Calculated properties

Q: What does HSE06 hybrid DFT give for an adatom of Pt on free-standing monolayer 2H-MoS2 (remark: not checked against measurements)?
A: The binding energy of the free neutral atom to the sheet (positive if bound) is 2.24 eV.